First-principles data

| formula | space group | system | method | result |
|---|---|---|---|---|
| In3AlO6 | No. 8 | under an applied pressure of 4 GPa | HSE06@PBE | computed smallest direct gap 3.250 eV |
| Hg5S3Se2 | No. 160 | - | MACE-MPA-0 (machine-learned potential) | volume 29 Å³ per atom |
| W2Re2S3Se5 | No. 156 | - | vdW-DF-cx | DOS within ~0.4 eV of EF 0.459 states/eV per atom |
| Ta3WMo4N4 | P4mm | -1.5% biaxial strain in the (001) plane | PBEsol | volume 12 Å³ per atom |